Computed values

Crystal & Method & Remark & Result \\
\hline
amorphous Ge3Te4Se3 & r2SCAN+rVV10 & a learned potential made the glass; this method failed its lab check; its conductivities tend to be low & Allen–Feldman κ at 100 K 0.119 W m-1 K-1; Allen–Feldman κ at 150 K 0.124 W m-1 K-1; Allen–Feldman κ at 200 K 0.126 W m-1 K-1; Allen–Feldman κ at 250 K 0.127 W m-1 K-1; Allen–Feldman κ at 400 K 0.128 W m-1 K-1; Allen–Feldman κ at 500 K 0.129 W m-1 K-1 \\
amorphous Si–Zr–O–N (31.8 at.% Si, 9 at.% Zr, 14.2 at.% O and 45 at.% N) & r2SCAN+rVV10 & a learned potential made the glass; this method failed its lab check; its conductivities tend to be low & Allen–Feldman κ at 600 K 1.32 W m-1 K-1 \\
amorphous AsSbTeSe (atomic ratio As:Sb:Te:Se = 28:10:38:24) & r2SCAN+rVV10 & a learned potential made the glass; this method failed its lab check; its conductivities tend to be low & Allen–Feldman κ at 600 K 0.141 W m-1 K-1 \\
amorphous Si–Al–O–N (31.9 at.% Si, 7.5 at.% Al, 31.5 at.% O and 29.1 at.% N) & r2SCAN+rVV10 & a learned potential made the glass; this method failed its lab check; its conductivities tend to be low & Allen–Feldman κ at 600 K 1.52 W m-1 K-1 \\